TaNb3S8 (R-3m) by mBEEF -> DOS near EF (about ±0.4 eV) 0.501 states/eV per atom
Nb5Te4 (I4/m), Se substituting for Te, 1 in 12 by HSE -> DOS near EF (about ±0.4 eV) 0.443 states/eV per atom
Y₆P₃TeSe₂ (P-1), As_P center (site 2 of 2), on 1 of 9 sublattice sites by GGA-PBEsol -> DOS near EF (about ±0.4 eV) 0.319 states/eV per atom
Sr₂MgPd₃Ge₄ (P-4m2), Mg_Ge (q = 0) center (site 1 of 3), supercell size: 30 atoms by GGA-PBEsol -> DOS near EF (about ±0.4 eV) 0.471 states/eV per atom
Fe₅Co₄Ni (P4/m), V_Fe (q = 0) center (next to 8 Co), supercell size: 30 atoms by SOGGA -> DOS near EF (about ±0.4 eV) 0.847 states/eV per atom, spin polarization P close to the Fermi level -59.95 %, cell spin magnetic moment 60.68 μ_B, highest spin magnetic moment among all atomic sites 2.714 μ_B
Ti₃Ir₂CuGaAl₂ (Amm2) by r2SCAN+SOC -> DOS near EF (about ±0.4 eV) 0.484 states/eV per atom
Co₃Pt₂NiSi₃ (P3m1), Bi_Si center (next to 7 Co and 1 Pt), on 1 of 12 sublattice sites by GGA-PBEsol -> DOS near EF (about ±0.4 eV) 0.741 states/eV per atom
Sr₃Pd₆Sn₃As₂P (Fmm2) by GGA-PBEsol -> DOS near EF (about ±0.4 eV) 0.456 states/eV per atom, E_mix (ref. SrPd₂SnP and SrPd₂SnAs, both I4mm) -3.453 meV atom⁻¹
Ta₂CSb₂ (R-3m), Nb_Ta center, on 1 of 14 sublattice sites by HSE06+D3(BJ) -> DOS near EF (about ±0.4 eV) 0.365 states/eV per atom
A15 V₃Au, Sb_Au center, 12.5% Sb substitution by r²SCAN -> DOS near EF (about ±0.4 eV) 1.244 states/eV per atom
BaCaSb (P4/nmm), V_Sb (q = 0) center, supercell size: 24 atoms by optB88-vdW -> DOS near EF (about ±0.4 eV) 1.151 states/eV per atom
Hf₆TiN₇ (R-3), V_N (q = 0) center (next to 6 Hf), supercell size: 28 atoms by LDA -> DOS near EF (about ±0.4 eV) 0.350 states/eV per atom
Au, Ir_Au center, on 1 of 27 sublattice sites by LDA (remark: doubtful) -> DOS near EF (about ±0.4 eV) 0.316 states/eV per atom
CrAu2 (I4/mmm), neutral Au vacancy, 24-atom cell by r2SCAN+rVV10 -> DOS near EF (about ±0.4 eV) 0.533 states/eV per atom, cell spin magnetic moment 0.086 μ_B, highest spin magnetic moment among all atomic sites 3.861 μ_B
Co₄CuAl₅ (P4/mmm) by HSE -> DOS near EF (about ±0.4 eV) 0.231 states/eV per atom
La₃Ir₈In (Cm), Au_Ir center (site 2 of 4), on 1 of 24 sublattice sites by r²SCAN -> DOS near EF (about ±0.4 eV) 0.822 states/eV per atom
Sn₂Si₅C₂Ge₅ (P1), V_C (q = 0) center (next to 3 Si and 1 Sn), supercell size: 28 atoms by SOGGA -> DOS near EF (about ±0.4 eV) 0.219 states/eV per atom
ZrTaIr2Si2 (P21/m), Al substituting for Si (9-fold site), 1 in 8 by GGA-PBEsol -> DOS near EF (about ±0.4 eV) 0.505 states/eV per atom
WP (P-6m2) by r2SCAN-L -> DOS near EF (about ±0.4 eV) 0.406 states/eV per atom
Ba₆PtAu₂Zn (R3), V_Au (q = 0) center (next to 6 Ba and 1 Pt), supercell size: 30 atoms by HSE -> DOS near EF (about ±0.4 eV) 0.703 states/eV per atom
La₆YAl (P4/mmm) by r²SCAN -> DOS near EF (about ±0.4 eV) 1.309 states/eV per atom
Ti₂NbMn₃ (P4/mmm), V_Mn (q = 0) center (next to 8 Ti), supercell size: 24 atoms by GGA-PBEsol -> DOS near EF (about ±0.4 eV) 0.965 states/eV per atom, spin polarization P close to the Fermi level -13.32 %, cell spin magnetic moment 2.015 μ_B, highest spin magnetic moment among all atomic sites 0.432 μ_B
TaMo3 (P4/mmm), neutral Ta-on-Mo antisite (site 2 of 4), 32-atom cell by GGA-PBEsol -> DOS near EF (about ±0.4 eV) 0.509 states/eV per atom
Ta₂Nb₅ (I4/mmm), V_Ta (q = 0) center, supercell size: 35 atoms by r²SCAN -> DOS near EF (about ±0.4 eV) 1.295 states/eV per atom